monoclinic Mg2Hg4TeSe5 (space group Cm, #8) by DFT (PBEsol) => arithmetic mean of the Voigt and Reuss shear moduli 13.50 GPa, polycrystalline Young's modulus (Hill) 36.97 GPa, highest Γ-point phonon frequency of the simulation cell 282.8 1/cm, mixing enthalpy with respect to Imm2 MgHg2Te3 and Imm2 MgHg2Se3 13.47 meV/atom, Poisson's ratio (Voigt–Reuss–Hill average) 0.370, polycrystalline longitudinal sound velocity 3.150 km s⁻¹
MoCo2Al3 (space group P4/mmm) by PET-OMAD-S (machine-learned potential) => arithmetic mean of the Voigt and Reuss shear moduli 80.55 GPa, polycrystalline Young's modulus (Hill) 210.1 GPa, elastic stiffness constant C11 275.0 GPa, elastic stiffness constant C12 119.5 GPa, elastic stiffness constant C13 157.7 GPa, elastic stiffness constant C33 198.2 GPa
orthorhombic Sr3SiO (space group Imma, #74) by PET-OMAD-S (machine-learned potential) => arithmetic mean of the Voigt and Reuss shear moduli 21.85 GPa, polycrystalline Young's modulus (Hill) 57.05 GPa, Poisson's ratio (Voigt–Reuss–Hill average) 0.306, polycrystalline longitudinal sound velocity 4.359 km s⁻¹, polycrystalline shear wave velocity 2.307 km s⁻¹, Debye temperature from elastic constants 263.1 K
rhombohedral Zr2InC (space group R3m, #160) by PET-OMAD-S (machine-learned potential) => arithmetic mean of the Voigt and Reuss shear moduli 70.41 GPa, polycrystalline Young's modulus (Hill) 174.1 GPa, elastic stiffness constant C11 217.4 GPa, elastic stiffness constant C12 63.16 GPa, elastic stiffness constant C13 56.63 GPa, elastic stiffness constant C33 204.1 GPa
InAl4As3P2 (space group Imm2) by PET-OMAD-S (machine-learned potential) => arithmetic mean of the Voigt and Reuss shear moduli 34.81 GPa, polycrystalline Young's modulus (Hill) 89.61 GPa, Poisson's ratio (Voigt–Reuss–Hill average) 0.287, HV (empirical estimate) 5.256 GPa, polycrystalline longitudinal sound velocity 5.607 km s⁻¹, polycrystalline shear wave velocity 3.064 km s⁻¹
tetragonal VNb2Mn3 (space group P4/mmm, #123) by PET-OMat-S (machine-learned potential) => arithmetic mean of the Voigt and Reuss shear moduli 88.69 GPa, polycrystalline Young's modulus (Hill) 232.9 GPa, elastic stiffness constant C11 388.7 GPa, elastic stiffness constant C12 110.4 GPa, elastic stiffness constant C13 120.2 GPa, elastic stiffness constant C33 389.1 GPa
In3Al3PSb5 (space group P3m1) by DFT (PBEsol) => arithmetic mean of the Voigt and Reuss shear moduli 24.16 GPa, polycrystalline Young's modulus (Hill) 62.55 GPa, elastic stiffness constant C11 85.14 GPa, elastic stiffness constant C12 38.31 GPa, elastic stiffness constant C13 26.76 GPa, elastic stiffness constant C33 103.1 GPa
orthorhombic Be2Hg2STe3 (space group Pmm2, #25) by PET-MAD-S 1.6 (machine-learned potential) => arithmetic mean of the Voigt and Reuss shear moduli 18.72 GPa, polycrystalline Young's modulus (Hill) 50.07 GPa, Poisson's ratio (Voigt–Reuss–Hill average) 0.337, polycrystalline longitudinal sound velocity 3.401 km s⁻¹, polycrystalline shear wave velocity 1.685 km s⁻¹, Debye temperature from elastic constants 189.5 K
MgTiGa2 (space group P4/mmm) by PET-OMAD-S (machine-learned potential) => arithmetic mean of the Voigt and Reuss shear moduli 53.85 GPa, polycrystalline Young's modulus (Hill) 132.8 GPa, elastic stiffness constant C11 131.7 GPa, elastic stiffness constant C12 42.49 GPa, elastic stiffness constant C13 62.26 GPa, elastic stiffness constant C33 158.7 GPa
monoclinic Cs2K2Cd4AsP3 (space group Cm, #8) by PET-MAD-S 1.6 (machine-learned potential) => arithmetic mean of the Voigt and Reuss shear moduli 21.24 GPa, polycrystalline Young's modulus (Hill) 52.11 GPa, highest Γ-point phonon frequency of the simulation cell 291.8 1/cm, mixing enthalpy with respect to P-3m1 CsKCd2P2 and P-3m1 CsKCd2As2 2.405 meV/atom, Poisson's ratio (Voigt–Reuss–Hill average) 0.227, polycrystalline longitudinal sound velocity 3.725 km s⁻¹
monoclinic Ac4N2O3 (space group C2/m, #12) by DFT (PBEsol) => arithmetic mean of the Voigt and Reuss shear moduli 30.43 GPa, polycrystalline Young's modulus (Hill) 80.96 GPa, Poisson's ratio (Voigt–Reuss–Hill average) 0.330, polycrystalline longitudinal sound velocity 3.737 km s⁻¹, polycrystalline shear wave velocity 1.881 km s⁻¹
tetragonal gallium orthoarsenate (space group I-4, #82) by DFT (PBEsol) => arithmetic mean of the Voigt and Reuss shear moduli 13.89 GPa, polycrystalline Young's modulus (Hill) 34.99 GPa, elastic stiffness constant C11 49.69 GPa, elastic stiffness constant C12 -1.37 GPa, elastic stiffness constant C13 21.62 GPa
tetragonal Ga4NAs2Sb (space group I-4, #82) by DFT (PBEsol) => arithmetic mean of the Voigt and Reuss shear moduli 42.77 GPa, polycrystalline Young's modulus (Hill) 108.7 GPa, elastic stiffness constant C11 120.4 GPa, elastic stiffness constant C12 57.92 GPa, elastic stiffness constant C13 59.61 GPa, elastic stiffness constant C33 115.5 GPa
tetragonal Ca3ZnN2O (space group P4/mmm, #123) by MACE-MPA-0+D3(BJ) (machine-learned potential) => arithmetic mean of the Voigt and Reuss shear moduli 43.52 GPa, polycrystalline Young's modulus (Hill) 111.5 GPa, elastic stiffness constant C11 140.6 GPa, elastic stiffness constant C12 47.50 GPa, elastic stiffness constant C13 39.51 GPa, elastic stiffness constant C33 246.5 GPa
orthorhombic Cu2CdVS2Se2 (space group Fmm2, #42) by SevenNet-0 (machine-learned potential) => arithmetic mean of the Voigt and Reuss shear moduli 16.42 GPa, polycrystalline Young's modulus (Hill) 45.05 GPa, Poisson's ratio (Voigt–Reuss–Hill average) 0.372, polycrystalline longitudinal sound velocity 4.046 km s⁻¹, polycrystalline shear wave velocity 1.826 km s⁻¹, Debye temperature from elastic constants 220.1 K
tetragonal ordered Ga0.2Al0.8P (space group I-4, #82) by PET-MAD-S 1.6 (machine-learned potential) => arithmetic mean of the Voigt and Reuss shear moduli 48.03 GPa, polycrystalline Young's modulus (Hill) 120.0 GPa, elastic stiffness constant C11 133.7 GPa, elastic stiffness constant C12 47.76 GPa, elastic stiffness constant C13 58.26 GPa, elastic stiffness constant C33 122.6 GPa
triclinic RbAlBrCl5 (space group P1, #1) by DFT (PBEsol) => arithmetic mean of the Voigt and Reuss shear moduli 2.32 GPa, polycrystalline Young's modulus (Hill) 6.04 GPa, highest Γ-point phonon frequency of the simulation cell 498.4 1/cm, mixing enthalpy with respect to P1 RbAlBr6 and P1 RbAlCl6 -52.70 meV/atom, Poisson's ratio (Voigt–Reuss–Hill average) 0.299, polycrystalline longitudinal sound velocity 1.889 km s⁻¹
triclinic TaTiMo10 (space group P-1, #2) by PET-MAD-S 1.6 (machine-learned potential) => arithmetic mean of the Voigt and Reuss shear moduli 94.12 GPa, polycrystalline Young's modulus (Hill) 241.2 GPa, highest Γ-point phonon frequency of the simulation cell 253.3 1/cm, mixing enthalpy with respect to C2/m TiMo5 and C2/m TaMo5 -2.477 meV/atom, Poisson's ratio (Voigt–Reuss–Hill average) 0.281, polycrystalline longitudinal sound velocity 5.467 km s⁻¹
trigonal MgCd4Hg3Te8 (space group P3m1, #156) by PET-MAD-S 1.6+D3(BJ) (machine-learned potential) => arithmetic mean of the Voigt and Reuss shear moduli 13.14 GPa, polycrystalline Young's modulus (Hill) 35.56 GPa, elastic stiffness constant C11 59.18 GPa, elastic stiffness constant C12 33.83 GPa, elastic stiffness constant C13 26.79 GPa, elastic stiffness constant C33 69.81 GPa
tetragonal CuBO2 (space group I-42d, #122) by DFT (PBEsol) => arithmetic mean of the Voigt and Reuss shear moduli 76.89 GPa, polycrystalline Young's modulus (Hill) 207.2 GPa, elastic stiffness constant C11 328.2 GPa, elastic stiffness constant C12 181.3 GPa, elastic stiffness constant C13 176.3 GPa
monoclinic Cu3Sn4 (space group C2/m, #12) by PET-OMat-S (machine-learned potential) => arithmetic mean of the Voigt and Reuss shear moduli 18.21 GPa, polycrystalline Young's modulus (Hill) 50.15 GPa, Poisson's ratio (Voigt–Reuss–Hill average) 0.377, polycrystalline longitudinal sound velocity 3.430 km s⁻¹, polycrystalline shear wave velocity 1.526 km s⁻¹, Debye temperature from elastic constants 188.3 K
monoclinic Mg2HfTiN4 (space group P2/m, #10) by PET-OMat-S (machine-learned potential) => arithmetic mean of the Voigt and Reuss shear moduli 133.8 GPa, polycrystalline Young's modulus (Hill) 326.8 GPa, Poisson's ratio (Voigt–Reuss–Hill average) 0.221, polycrystalline longitudinal sound velocity 7.626 km s⁻¹, polycrystalline shear wave velocity 4.563 km s⁻¹, Debye temperature from elastic constants 682.4 K
Ti4C2AsSe (space group P-6m2) by PET-MAD-S 1.6 (machine-learned potential) => arithmetic mean of the Voigt and Reuss shear moduli 121.5 GPa, polycrystalline Young's modulus (Hill) 286.0 GPa, elastic stiffness constant C11 279.3 GPa, elastic stiffness constant C12 72.64 GPa, elastic stiffness constant C13 76.66 GPa, elastic stiffness constant C33 321.5 GPa
Sr6As3I2Cl (space group C2/m) by MACE-MPA-0 (machine-learned potential) => arithmetic mean of the Voigt and Reuss shear moduli 16.27 GPa, polycrystalline Young's modulus (Hill) 40.58 GPa, highest Γ-point phonon frequency of the simulation cell 159.8 1/cm, mixing enthalpy with respect to R-3m Sr2AsCl and R-3m Sr2AsI 9.608 meV/atom, Poisson's ratio (Voigt–Reuss–Hill average) 0.247, polycrystalline longitudinal sound velocity 3.440 km s⁻¹
cubic ScAuIn (space group F-43m, #216) by PET-OMAD-S (machine-learned potential) => arithmetic mean of the Voigt and Reuss shear moduli 25.88 GPa, polycrystalline Young's modulus (Hill) 70.77 GPa, elastic stiffness constant C11 130.5 GPa, elastic stiffness constant C12 67.76 GPa, elastic stiffness constant C44 22.76 GPa, Poisson's ratio (Voigt–Reuss–Hill average) 0.367
tetragonal SrZn2P2 (space group I4/mmm, #139) by PET-OMat-S (machine-learned potential) => arithmetic mean of the Voigt and Reuss shear moduli 21.47 GPa, polycrystalline Young's modulus (Hill) 56.99 GPa, elastic stiffness constant C11 133.0 GPa, elastic stiffness constant C12 15.08 GPa, elastic stiffness constant C13 26.13 GPa, elastic stiffness constant C33 96.75 GPa
monoclinic Pb4SSe2Te (space group P2/m, #10) by PET-OMat-S (machine-learned potential) => arithmetic mean of the Voigt and Reuss shear moduli 21.81 GPa, polycrystalline Young's modulus (Hill) 56.24 GPa, Poisson's ratio (Voigt–Reuss–Hill average) 0.289, polycrystalline longitudinal sound velocity 3.078 km s⁻¹, polycrystalline shear wave velocity 1.676 km s⁻¹, Debye temperature from elastic constants 177.9 K
tetragonal SrAu2ZnGa (space group I-4m2, #119) by PET-OMat-S (machine-learned potential) => arithmetic mean of the Voigt and Reuss shear moduli 11.88 GPa, polycrystalline Young's modulus (Hill) 33.49 GPa, elastic stiffness constant C11 72.05 GPa, elastic stiffness constant C12 51.62 GPa, elastic stiffness constant C13 58.02 GPa, elastic stiffness constant C33 76.40 GPa
Zr4InO2Se (space group P-6m2) by SevenNet-0 (machine-learned potential) => arithmetic mean of the Voigt and Reuss shear moduli 56.39 GPa, polycrystalline Young's modulus (Hill) 153.7 GPa, elastic stiffness constant C11 241.3 GPa, elastic stiffness constant C12 125.4 GPa, elastic stiffness constant C13 171.4 GPa, elastic stiffness constant C33 294.4 GPa
hexagonal sodium zinc antimonide (space group P63mc, #186) by DFT (PBEsol) => arithmetic mean of the Voigt and Reuss shear moduli 30.41 GPa, polycrystalline Young's modulus (Hill) 74.35 GPa, elastic stiffness constant C11 90.05 GPa, elastic stiffness constant C12 32.06 GPa, elastic stiffness constant C13 24.42 GPa, elastic stiffness constant C33 66.26 GPa
CsNaLiSb (space group R3m) by PET-OMAD-S+D3(BJ) (machine-learned potential) => arithmetic mean of the Voigt and Reuss shear moduli 6.31 GPa, polycrystalline Young's modulus (Hill) 16.62 GPa, elastic stiffness constant C11 41.35 GPa, elastic stiffness constant C12 7.82 GPa, elastic stiffness constant C13 4.54 GPa, elastic stiffness constant C33 24.59 GPa
Zr6AuSn (space group Pm-3) by PET-OMat-S (machine-learned potential) => arithmetic mean of the Voigt and Reuss shear moduli 59.81 GPa, polycrystalline Young's modulus (Hill) 151.4 GPa, elastic stiffness constant C11 230.8 GPa, elastic stiffness constant C12 46.11 GPa, elastic stiffness constant C44 44.40 GPa, Poisson's ratio (Voigt–Reuss–Hill average) 0.266